Calculated properties

3-atom Fe nanocluster on Mo(110) with O occupying threefold hollows in a (2×1) superstructure at 50% of a monolayer, lowest-energy isomer located, incl. any surface reaction by r2SCAN+rVV10 (remark: it reacts with the surface, and a lower structure may well be missing; its magnetic state differs between methods) → d_min(Fe-Fe) in the cluster 2.40 angstrom, closest contact with a surface O atom 1.82 angstrom, Q_Bader of the cluster 2.06 e, ms of the cluster (Hirshfeld, net) 8.8 μB, energy to detach the cluster from the support with its shape held frozen (positive if bound) 8.16 eV
Fe_3/O-TiN(111) (full O layer on the next N sites), energetically best arrangement flat on the substrate by r2SCAN+rVV10 (remark: an idealized termination) → d_min(Fe-Fe) in the cluster 2.26 angstrom, closest contact with a surface O atom 1.89 angstrom, Q_Bader of the cluster 1.98 e, ms of the cluster (Hirshfeld, net) 10.2 μB, energy to detach the cluster from the support with its shape held frozen (positive if bound) 4.67 eV
Fe_6 on hydroxylated monoclinic HfO2(-111) (2.3 terminal, 2.3 bridging OH per nm²), energetically best mounded or standing shape by r2SCAN+rVV10 → d_min(Fe-Fe) in the cluster 2.31 angstrom, closest contact with a surface O atom 2.01 angstrom, Q_Bader of the cluster 0.39 e, ms of the cluster (Hirshfeld, net) 20.0 μB, energy to detach the cluster from the support with its shape held frozen (positive if bound) 4.42 eV
5-atom Fe cluster on the Ta(110) surface, energetically best mounded or standing shape by r2SCAN+rVV10 → d_min(Fe-Fe) in the cluster 2.25 angstrom, closest contact with a surface Ta atom 2.49 angstrom, Q_Bader of the cluster -1.20 e, ms of the cluster (Hirshfeld, net) 14.4 μB, energy to detach the cluster from the support with its shape held frozen (positive if bound) 12.94 eV